NbPdGe (space group P63/mmc, hexagonal) by optB86b-vdW => formation energy -0.38 eV per atom
CuAu2AgIn (space group P3m1, trigonal) by GGA-PBEsol => formation energy 0.00 eV per atom